compound, case, functional, remark, energy of the equally strained crystal that it was cut from relative to the bulk monoclinic (P21/c) phase without strain [meV per cation]
polar o-phase (Pca21) ZrO₂ (011) film with 8 layers of metal ions and vacuum on both sides, "polar axis c, at -3% biaxial strain, with 1 × (OH⁻ added on the positive face and H⁺ added on the negative face) per 36 Å² cell", r2SCAN on r2SCAN+rVV10 geometries, not checked against measurements, 132.6
freestanding (111)-oriented cubic Fm-3m HfO₂ thin film with a thickness of 5 cation layers, "at +3% biaxial strain, bare, held to its symmetry", LDA on r2SCAN+rVV10 geometries, not checked against measurements, 250.2
T-phase (P42/nmc) Hf₀.₅Zr₀.₅O₂ (100) film with 8 layers of metal ions and vacuum on both sides, "indexed on a 3.6 × 3.6 × 5.2 Å cell, Hf and Zr in alternate planes, at +3% biaxial strain, bare", r2SCAN+rVV10, not checked against measurements, 137.3